DFT results

Hf2Mn3Ge (space group P63/mmc) / SevenNet-0 (machine-learned potential) / V/N: 14.8 Å^3/atom
HfTi3MoIr3 (space group C2/c) / PBEsol / V/N: 15.3 Å^3/atom
monoclinic ordered In0.25Al0.5Ga0.25P0.75Sb0.25 (space group Pm) / r2SCAN / V/N: 23.8 Å^3/atom
cubic In2Ir (space group Fm-3m) / MS-PBEl / V/N: 21.3 Å^3/atom
LiBiSe (space group P21/m) / PET-OMAD-S+D3(BJ) (machine-learned potential) / V/N: 23.8 Å^3/atom
tetragonal Cr3MoTi2 (space group P4/mmm) / MACE-MPA-0 (machine-learned potential) / V/N: 14.1 Å^3/atom
orthorhombic Ga2BN2P (space group Imm2) / r²SCAN+rVV10 / V/N: 11.5 Å^3/atom
monoclinic TiHf2S5Se (space group Cm) / rVV10 / V/N: 22.3 Å^3/atom